| compound | system | method | remark | Fermi-referenced W 4f7/2 XPS binding energy calibrated to a single measured peak [eV] | tungsten 4f7/2 core-electron binding energy shift (ΔCEBE) from the same level in the substrate [eV] | initial-state part of BE(W 4f7/2) − BE(substrate W 4f7/2) [eV] | screening component of the substrate-referenced tungsten 4f7/2 binding-energy shift [eV] |
|---|---|---|---|---|---|---|---|
| adsorbate-free W(110) | surface W atom (bonded to H and 10 W; level with the adsorbate-free surface's top heavy atom; one of 2 alike) beside reacted SiH4 (split into SiH3 (on W) and H (on W)), 0.88 nm⁻² coverage | r²SCAN ΔSCF on r²SCAN+rVV10 geometries | its lab check passed, but had no case like this; other products may be lower | 31.19 | -0.20 | -0.10 | -0.10 |